Calculated properties

Sn3HfO8 (P2/m) | DFT (PBE) | electron effective mass: 0.22 m0
LaAlNb2O8 (Cm) | rSCAN | electron effective mass: 1.27 m0
Ge2N2O (Imm2), uniaxial [010] strain of +3% | GLLB-SC | electron effective mass: 0.34 m0
ordered Ga0.75Al0.25N (R-3m) | rVV10 | electron effective mass: 0.25 m0
InGa4P3As2 (R3m) | DFT (PBEsol) | electron effective mass: 0.06 m0
K2SeBr6 (Fm-3m), under biaxial strain of -1% in the (001) plane | DFT (PBEsol) | electron effective mass: 0.30 m0
Ca4CSeI2 (C2/m) | revPBE | electron effective mass: 0.50 m0
HgZnS2 (Cm), +1.6% biaxial strain in the (001) plane, other dimensions held | GLLB-SC | electron effective mass: 0.11 m0
ordered BaZr0.5Ti0.5O3 (Fm-3m) | RPBE | electron effective mass: 0.64 m0
ordered NaTa0.5Nb0.5O3 (P4/mmm), uniaxial [100] strain of -4.5% | DFT (PBE) (remark: doubtful) | electron effective mass: 0.40 m0
Ge3N4 (P31c), +2% biaxial strain in the (10-10) plane | DFT (r2SCAN) | electron effective mass: 0.24 m0
ordered W0.75Mo0.25S0.75Se1.25 (P3m1) | GFN1-xTB (tight binding) | electron effective mass: 1.01 m0